Simulation summary

r2SCAN predicts that Rb2LaNb2O7 (Cmcm) has a CIELAB lightness L* of 34, a colour parameter a* of -1, a b* of -9 and a CIELAB chroma C* of 9.
r2SCAN predicts that rhombohedral LaNi3Al9 (R32) has a CIELAB lightness L* of 79, a colour parameter a* of -2, a b* of -1 and a CIELAB chroma C* of 2.
r2SCAN predicts that orthorhombic V4WRu (Cmmm) has a CIELAB lightness L* of 83, a colour parameter a* of -3, a b* of 4 and a CIELAB chroma C* of 5.
r2SCAN gives orthorhombic Y2CuAu (Amm2) a CIELAB lightness L* of 82, a colour parameter a* of -1, a b* of 16 and a CIELAB chroma C* of 16.
r2SCAN predicts that rhombohedral Mg2PtZn3 (R-3m) has a CIELAB lightness L* of 84, a colour parameter a* of 3, a b* of 2 and a CIELAB chroma C* of 4.
r2SCAN predicts that hexagonal Ca6GaSn2 (P-62m) has a CIELAB lightness L* of 81, a colour parameter a* of -6, a b* of 19 and a CIELAB chroma C* of 20.
r2SCAN predicts that La6CS5 (C2/m) has a CIELAB lightness L* of 46, a colour parameter a* of 7, a b* of -2 and a CIELAB chroma C* of 7.
r2SCAN gives tetragonal ordered Zr0.5Ti0.5Fe (P4/mmm) a CIELAB lightness L* of 76, a colour parameter a* of 1, a b* of -1 and a CIELAB chroma C* of 1.
r2SCAN predicts that hexagonal TbCuSi (P63/mmc) has a CIELAB lightness L* of 74, a colour parameter a* of 9, a b* of 20 and a CIELAB chroma C* of 22.
r2SCAN predicts that rhombohedral Ca3Ag8Sn (R3m) has a CIELAB lightness L* of 85, a colour parameter a* of 1, a b* of 4 and a CIELAB chroma C* of 4.
r2SCAN gives Y2Au4CdIn (P4/mmm) a CIELAB lightness L* of 88, a colour parameter a* of -3, a b* of 21 and a CIELAB chroma C* of 21.
r2SCAN predicts that cubic PtGeBi (P213) has a CIELAB lightness L* of 82, a colour parameter a* of 2, a b* of -3 and a CIELAB chroma C* of 4.
r2SCAN predicts that Y6Mg23As (Fm-3m) has a CIELAB lightness L* of 85, a colour parameter a* of 1, a b* of -3 and a CIELAB chroma C* of 3.
r2SCAN predicts that rhombohedral LaPt4Zn2Al (R-3m) has a CIELAB lightness L* of 84, a colour parameter a* of -1, a b* of 11 and a CIELAB chroma C* of 11.
r2SCAN predicts that Mg7Ag2Zn2 (Imm2) has a CIELAB lightness L* of 94, a colour parameter a* of -1, a b* of 0.00 and a CIELAB chroma C* of 1.
r2SCAN gives Sr2Rh3ZnSb4 (P-4m2) a CIELAB lightness L* of 72, a colour parameter a* of -1, a b* of 18 and a CIELAB chroma C* of 18.
r2SCAN predicts that orthorhombic TiNiRuZn (Pmmm) has a CIELAB lightness L* of 82, a colour parameter a* of -1, a b* of 3 and a CIELAB chroma C* of 3.
r2SCAN gives orthorhombic CaYIrGa (Amm2) a CIELAB lightness L* of 79, a colour parameter a* of -1, a b* of 6 and a CIELAB chroma C* of 6.
r2SCAN gives RbAcPd6O8 (Pm-3) a CIELAB lightness L* of 65, a colour parameter a* of -1, a b* of -5 and a CIELAB chroma C* of 5.
r2SCAN gives monoclinic Y2NiPd (P21/m) a CIELAB lightness L* of 78, a colour parameter a* of -2, a b* of 6 and a CIELAB chroma C* of 6.
r2SCAN+U gives cubic Lu2Fe2O7 (Fd-3m) a CIELAB lightness L* of 47, a colour parameter a* of 0.00, a b* of -10 and a CIELAB chroma C* of 10.
r2SCAN+U gives cubic Fe2In2O7 (Fd-3m) a CIELAB lightness L* of 53, a colour parameter a* of 2, a b* of -9 and a CIELAB chroma C* of 10.
r2SCAN predicts that rhombohedral Y3Zn8In (R3m) has a CIELAB lightness L* of 87, a colour parameter a* of -1, a b* of 7 and a CIELAB chroma C* of 7.
r2SCAN predicts that CaCu3Ga5 (Cmcm) has a CIELAB lightness L* of 84, a colour parameter a* of 1, a b* of -1 and a CIELAB chroma C* of 1.
r2SCAN predicts that orthorhombic Nb3Ru3Ir2 (Pmmm) has a CIELAB lightness L* of 81, a colour parameter a* of 1, a b* of -3 and a CIELAB chroma C* of 3.
r2SCAN predicts that rhombohedral La2Ni5Zn2 (R-3m) has a CIELAB lightness L* of 80, a colour parameter a* of 2, a b* of 4 and a CIELAB chroma C* of 4.
r2SCAN predicts that orthorhombic TaNb5Ru6 (Cmmm) has a CIELAB lightness L* of 79, a colour parameter a* of 1, a b* of -5 and a CIELAB chroma C* of 5.
r2SCAN gives cubic NiIr2Te4 (Fd-3m) a CIELAB lightness L* of 73, a colour parameter a* of -4, a b* of 0.00 and a CIELAB chroma C* of 4.
r2SCAN predicts that Ca2AgAl7 (P-4m2) has a CIELAB lightness L* of 82, a colour parameter a* of 0.00, a b* of -4 and a CIELAB chroma C* of 4.
r2SCAN gives tetragonal Nb2NiSn (P4/mmm) a CIELAB lightness L* of 76, a colour parameter a* of 1, a b* of 4 and a CIELAB chroma C* of 4.
r2SCAN predicts that tetragonal Mg2NiCu (P4/mmm) has a CIELAB lightness L* of 83, a colour parameter a* of 2, a b* of -4 and a CIELAB chroma C* of 4.
r2SCAN predicts that rhombohedral Mg2Ni3Sn2 (R3m) has a CIELAB lightness L* of 69, a colour parameter a* of 10, a b* of 3 and a CIELAB chroma C* of 11.